1. a single Hf adatom on Ru(0001): transition-state theory on r2SCAN+rVV10 (remark: this method missed its lab check on barriers; the program warned about an electronic state) per-path rate constant for hopping in the lowest-barrier direction at 25 °C 290000 s⁻¹, per-path rate constant for hopping in the lowest-barrier direction at 100 °C 6.7e+06 s⁻¹, per-path rate constant for hopping in the lowest-barrier direction at 250 °C 2.4e+08 s⁻¹, per-path rate constant for hopping in the lowest-barrier direction at 400 °C 1.8e+09 s⁻¹
2. Rh_1 on W(110): transition-state theory on RPBE with r2SCAN+rVV10's prefactor (remark: the same calculation in r2SCAN+rVV10 missed its lab check on barriers) per-path rate constant for hopping in the lowest-barrier direction at 25 °C 3.2 s⁻¹, per-path rate constant for hopping in the lowest-barrier direction at 100 °C 720 s⁻¹, per-path rate constant for hopping in the lowest-barrier direction at 250 °C 340000 s⁻¹, per-path rate constant for hopping in the lowest-barrier direction at 400 °C 1e+07 s⁻¹
3. single Rh adatom on 0.25 ML I/Rh(111): transition-state theory on PBEsol (remark: not checked against measurements; the added element's arrangement is assumed; the prefactor is assumed, and may be tenfold off) per-path rate constant for hopping in the lowest-barrier direction at 25 °C 1.3e+09 s⁻¹, per-path rate constant for hopping in the lowest-barrier direction at 100 °C 8.8e+09 s⁻¹, per-path rate constant for hopping in the lowest-barrier direction at 250 °C 8.7e+10 s⁻¹, per-path rate constant for hopping in the lowest-barrier direction at 400 °C 3.3e+11 s⁻¹
4. isolated Co adatom on a pseudomorphic Cu monolayer on Mo(110): transition-state theory on r2SCAN+rVV10 (remark: not checked against measurements; the adatom is metastable, as it's lower once it enters or rearranges the surface; it's partly embedded in the top layer; the added element's arrangement is assumed) per-path rate constant for hopping in the lowest-barrier direction at 25 °C 250 s⁻¹, per-path rate constant for hopping in the lowest-barrier direction at 100 °C 30000 s⁻¹, per-path rate constant for hopping in the lowest-barrier direction at 250 °C 7.2e+06 s⁻¹, per-path rate constant for hopping in the lowest-barrier direction at 400 °C 1.5e+08 s⁻¹
5. Si_1 on Co(0001): transition-state theory on RPBE (remark: the same calculation in r2SCAN+rVV10 missed its lab check on barriers; only a scale, as the barrier is under 3 kT) per-path rate constant for hopping in the lowest-barrier direction at 25 °C 2.5e+11 s⁻¹, per-path rate constant for hopping in the lowest-barrier direction at 100 °C 4.1e+11 s⁻¹, per-path rate constant for hopping in the lowest-barrier direction at 250 °C 7.3e+11 s⁻¹, per-path rate constant for hopping in the lowest-barrier direction at 400 °C 1e+12 s⁻¹
6. single sulfur adatom on the clean tantalum-terminated (0001) surface of θ-TaN: transition-state theory on RPBE with rev-vdW-DF2's prefactor (remark: the same calculation in r2SCAN+rVV10 missed its lab check on barriers) per-path rate constant for hopping in the lowest-barrier direction at 25 °C 41 s⁻¹, per-path rate constant for hopping in the lowest-barrier direction at 100 °C 6900 s⁻¹, per-path rate constant for hopping in the lowest-barrier direction at 250 °C 2.4e+06 s⁻¹, per-path rate constant for hopping in the lowest-barrier direction at 400 °C 6.1e+07 s⁻¹
7. single Ir atom adsorbed on the bare (001) surface of W₂N in the tetragonal β-Mo₂N structure: transition-state theory on r2SCAN+rVV10 with rev-vdW-DF2's prefactor (remark: this method missed its lab check on barriers; the adatom is metastable, as it's lower once it enters or rearranges the surface; the slab's magnetism may be an artefact; the surface is metastable, as it has a lower form) per-path rate constant for hopping in the lowest-barrier direction at 25 °C 2.5e-13 s⁻¹, per-path rate constant for hopping in the lowest-barrier direction at 100 °C 2.3e-08 s⁻¹, per-path rate constant for hopping in the lowest-barrier direction at 250 °C 0.011 s⁻¹, per-path rate constant for hopping in the lowest-barrier direction at 400 °C 15 s⁻¹
8. Cu adatom (single) on Cu(100), top layer Cu_3Pb in composition: transition-state theory on r2SCAN+rVV10 (remark: not checked against measurements; the adatom is metastable, as it's lower once it enters or rearranges the surface; the added element's arrangement is assumed) per-path rate constant for hopping in the lowest-barrier direction at 25 °C 71000 s⁻¹, per-path rate constant for hopping in the lowest-barrier direction at 100 °C 2.5e+06 s⁻¹, per-path rate constant for hopping in the lowest-barrier direction at 250 °C 1.5e+08 s⁻¹, per-path rate constant for hopping in the lowest-barrier direction at 400 °C 1.4e+09 s⁻¹